DFT results

Rb3VS4 (Pnma, #62) was studied in r2SCAN+rVV10, where its bulk modulus equals 21 GPa.
Within r2SCAN meta-GGA, AgGe2BO6 (C2/c) is found to have a computed band gap of 2.2 eV.